Computed values

| Formula | Space group | System | Theory | Result |
|---|---|---|---|---|
| LiLuS2 | R-3m | P substituting for S, 1 in 14 | PBEsol+D3 | total spin magnetic moment of the cell 0.993 Bohr magnetons; largest local magnetic moment (spin contribution) 0.514 Bohr magnetons |
| W3MoCrN5 | P3m1 | - | DFT-PBEsol | density of states N(E) averaged over approximately EF ± 0.4 eV 0.616 states/eV per atom |